Calculated properties

When a neutral Cr-on-Ni antisite (Cr_Ni) in NiFe2CrTi4 (R3m, rhombohedral) (calculated in a cell of 32 atoms) is calculated with GGA-PBE, the density of states within about 0.4 eV of the Fermi level is 0.873 states/eV per atom, the spin polarisation near the Fermi level is -12.91 %, the net spin moment of the cell is 2.924 μB and the largest spin moment on one atom is 1.458 μB.
When Si incorporated on the Ga sublattice (Si_Ga) (site 1 of 2) in Al3GaN4 (Cm, monoclinic) (on 1 of 4 sublattice sites) is calculated with GGA-PBEsol, the substitution energy is 1.0 eV.
When the (010) face of lutetium tantalate (LuTaO4) (Pc, monoclinic) (5.0 Å thin film) is calculated with PET-MAD-S 1.6 (machine-learned potential), the surface energy is 0.9 J/m².
We ran DFT-LDA on L12 PtFe3 (111) (8.5 Å thin film) (remark: doubtful) and found that its magnetic moment is 2.0 μB per atom.